Calculated properties

We ran r2SCAN+U on BiMn3O8 [P4332] and found that its site moments (Bi) is -0.07 μB and its site moments (Mn) is 2.60 μB.

When tetragonal Fr2Np(AsO4)2 [I4_1/amd, no. 141] is calculated with r2SCAN+U, the site moments (Np) is 2.70 μB.

When cubic magnesium chromium telluride MgCr2Te4 [Fd-3m, no. 227] is calculated with r2SCAN+rVV10, the site moments (Cr) is 3.17 μB and the site moments (Te) is -0.14 μB.

When ZrFeGa [Imma] is calculated with DFT-r2SCAN, the site moments (Zr) is -0.53 μB, the site moments (Fe) is 2.46 μB and the site moments (Ga) is -0.03 μB.

We ran DFT-r2SCAN on PuOs2 [Fd-3m] and found that its site moments (Pu) is 4.74 μB and its site moments (Os) is -0.54 μB.

When monoclinic sodium cerium neptunium sulfide Na3Ce2NpS6 [C2/m, no. 12] is calculated with DFT-r2SCAN, the site moments (Ce) is 1.02 μB and the site moments (Np) is 3.62 μB.

When monoclinic manganese palladium rhodium sulfide MnPdRh2S8 [P2/m, no. 10] is calculated with DFT-r2SCAN, the site moments (Mn) is 4.11 μB, the site moments (Pd) is -0.04 μB and the site moments (Rh) is -0.40 μB.

We ran r2SCAN+U+rVV10 on triclinic CoSnF6·6H2O [P-1, no. 2] and found that its site moments (Co) is 2.65 μB.

When Sc2CoCu2 [I4/mmm] is calculated with DFT-r2SCAN, the site moments (Sc) is -0.20 μB and the site moments (Co) is 1.25 μB.

We ran DFT-r2SCAN on hexagonal TiNiGa intermetallic [P-6m2, no. 187] and found that its site moments (Ti) is 0.41 μB and its site moments (Ni) is 0.39 μB.

We ran r2SCAN+rVV10 on monoclinic ScCmCl6 [C2, no. 5] and found that its site moments (Cm) is 6.67 μB.

When tetragonal Ni2PtIn intermetallic [I-4m2, no. 119] is calculated with DFT-r2SCAN, the site moments (Pt) is 0.10 μB.

When monoclinic Fe2Pd6Ag intermetallic [C2/m, no. 12] is calculated with DFT-r2SCAN, the site moments (Fe) is 3.41 μB.

When monoclinic Sr2La2Cr3MoO12 [C2/m, no. 12] is calculated with r2SCAN+U, the site moments (Mo) is -0.47 μB.

When orthorhombic Ta6Fe5Rh intermetallic [Immm, no. 71] is calculated with DFT-r2SCAN, the site moments (Rh) is 0.24 μB.

We ran DFT-r2SCAN on hexagonal EuNi5 intermetallic [P6/mmm, no. 191] and found that its site moments (Eu) is 6.60 μB.